Computed values

Q: What does PET-MAD-S 1.6 (machine-learned potential) give for tetragonal Al6P5As (space group P-4m2) (ε_[001] = -0.8%, uniaxial)?
A: The atomic volume is 20.9 Å3/atom.

Q: What does r2SCAN meta-GGA give for trigonal MnHfSb2 (space group P-3m1)?
A: The atomic volume is 23.4 Å3/atom.